{"compound": "glassy SrTiO3", "system": "reaction Ti-O + NH3 → Ti-NH2 + H-O of one molecule with one Ti-O bond, 3-bond average, typical sites", "method": "r²SCAN+rVV10", "remark": "this method missed its lab check on reaction energies; a learned potential made the glass; the search is unsure in glasses with a metal; at some sites the attacked bond doesn't fully break", "ΔE_rxn (vs. free molecule + empty glass, negative = favourable) [eV]": 1.20}
{"compound": "(2×1)-reconstructed Ge(100) surface with each dimer atom capped by a single H", "system": "etch step (*Ge)GeBr3 → *GeBr + GeBr2(g) (GeBr2 leaving; once the site has reacted with 2 HBr), computational cell spanning 1.28 nm² in the surface plane", "method": "HSE06-D3(BJ)//r²SCAN+rVV10 with a ωB97M-V cluster correction", "remark": "r2SCAN+rVV10 missed its lab check on desorption; may include the relief of strain in an etched pit", "net energy change of the reaction ending in isolated products [eV]": 1.08}
{"compound": "*Al(CH2CHCH2)I2 → *Al(CH2CHCH2)I + *I on Ni2Al3(10-11) (Al-terminated)", "method": "optB88-vdW//rev-vdW-DF2", "remark": "this method puts whole depositions too far uphill", "ΔEr (each adsorbed species calculated separately) [eV]": -0.32}
{"compound": "H loss from adsorbed N2H4 to give NH2NH* and H* on Ir(211) after preadsorption of 1.6 C5H5 per nm²", "system": "1.82 nm² of surface per periodic cell", "method": "r²SCAN+rVV10//rev-vdW-DF2", "remark": "not checked against measurements", "ΔEr (each adsorbed species calculated separately) [eV]": -0.80}